Simulation summary

cubic Li2S(110) surface, 8.0 Å film by WC => electron affinity 1.72 eV
L12 TaCo3, Sr_Ta, 1 in 8 by r2SCAN+rVV10 => substitution energy 5.57 eV
TaRu2Ge(100) surface (I4/mmm), 6.2 Å film by r2SCAN => surface energy 2.43 J/m2
PbB4O7 (Pmn2_1), Ga_Pb, 1 in 4 by N12 (remark: doubtful: it includes the strain energy of another functional's geometry) => substitution energy 1.69 eV
GdPt2In, (10-10) film, about 8 Å thick, with Y for the outermost Gd by HSE06 => spin polarisation near the Fermi level 3.54 %, largest spin moment on one atom 7.029 μB
AgCrO3F (C2/m), sheet, 1 layer by HSEsol (remark: doubtful) => mean electron effective mass 4.50 m_e
GeSi4 (I-4m2), Vac_Si× (site 2 of 5), 50-atom cell, Si-rich by PBEsol (remark: doubtful) => formation energy 3.58 eV
Hf2GaN (R3m), (11-20) surface, 6.3 Å film by HSE06 => work function 3.35 eV
Zr3Nb2MoN6 (P-6m2), neutral Mo vacancy, 48-atom cell, from the pure elements by PBEsol => formation energy 0.93 eV
TbAgTe2 (P-42_1m) by PET-OMat-S (machine-learned potential) (remark: not the ground state) => volume 30.1 Å³/atom
Al2ScCd (I4/mmm) by r2SCAN-L => formation energy -0.31 eV/atom
Pt4AuSn(001) surface (P2_1/m), 20.8 Å film by rMS-RPBEl => density of states within about 0.2 eV of the Fermi level 0.716 states/eV per atom
Al3SbAs2 (Imm2) by PBEsol (remark: doubtful) => mean electronic relative permittivity 10.55, long-wavelength refractive index (mean over directions) 3.248
Co2Ni3Pt5Cu6 (P1) by MACE-MPA-0 (machine-learned potential) => formation energy -0.04 eV/atom
K3BiAs6Se12 (P-3), Vac_K× (12-fold site), 44-atom cell by r2SCAN => mean outward shift of the defect site's first shell of neighbours 0.020 Å, largest shift of a host atom 0.124 Å
Pt3Cu4(100) surface (C2/m), 10.4 Å film by HSE12s (remark: doubtful: it includes the strain energy of another functional's geometry) => surface energy 1.53 J/m2